DFT (r2SCAN) predicts that the 197Au Mössbauer spectrum of AuSn (space group Fm-3m) has a Mössbauer quadrupole splitting of gold of 0.00 mm/s. DFT (r2SCAN) gives ZnPd$_{6}$Ba$_{2}$Ge (space group C2/m) an Im ε$_{inter}$ at ħω = 0.5 eV of 39, an Im ε$_{inter}$ at ħω = 0.75 eV of 25, an Im ε$_{inter}$ at ħω = 1 eV of 18, an Im ε$_{inter}$ at ħω = 1.25 eV of 18, an Im ε$_{inter}$ at ħω = 1.5 eV of 20 and an Im ε$_{inter}$ at ħω = 2 eV of 19. DFT (r2SCAN) gives TaPt8 (space group I4/mmm) an ε′(633 nm) of -6.4 and an imaginary part of the dielectric function at 633 nm of 26. r2SCAN+rVV10 gives C$_{13}$H$_{12}$Cl$_{2}$FeN$_{3}$O$_{3}$ (space group P$\bar{1}$) a conduction-band effective mass of 43.00 m0. DFT (r2SCAN) predicts that Ta3V8Al (space group R3m) has a spectral reflectance R(λ) at 450 nm of 59 %, a spectral reflectance R(λ) at 550 nm of 59 %, a spectral reflectance R(λ) at 633 nm of 59 % and a spectral reflectance R(λ) at 650 nm of 59 %. r2SCAN+rVV10 predicts that LiPbI3 (space group P21/m) has an energy above the convex hull of 19 meV/atom, an E$_{coh}$ of 2.78 eV/atom, a ρ of 5.12 g/cc and a ΔH$_{f}$ (incl. SOC) of -0.907 eV/atom. DFT (r2SCAN) gives Hf2TiAl (space group P4/mmm) an ε′(633 nm) of -5.2 and an imaginary part of the dielectric function at 633 nm of 28. r2SCAN+U+rVV10 predicts that CoSnF6·6H2O (space group P-1) has a cell volume per atom of 10.3 Å³/atom. DFT (r2SCAN) gives Bi$_{4}$Au$_{5}$Cu (space group I4) a ΔH$_{f}$ of 0.03 eV/atom. r2SCAN+rVV10 predicts that PuTeBr (space group Cmcm) has a cell volume per atom of 36.6 Å³/atom. DFT (r2SCAN) gives GaCuSeS (space group Cc) an average Bader volume per Cu atom of 14.5 Å³, an average Bader volume per Ga atom of 13.6 Å³, an average Bader volume per Se atom of 28.0 Å³ and an average Bader volume per S atom of 24.4 Å³. DFT (r2SCAN) gives Pt2ZrGa (space group Cmcm) a spectral reflectance R(λ) at 450 nm of 51 %, a spectral reflectance R(λ) at 550 nm of 51 %, a spectral reflectance R(λ) at 633 nm of 51 % and a spectral reflectance R(λ) at 650 nm of 52 %.